First-principles data

Formula & Space group & Theory & γ_surf [J/m^2] \\
\hline
K2Na2ZnAs2(11-20) & R-3m & r2SCAN+rVV10 & 0.4 \\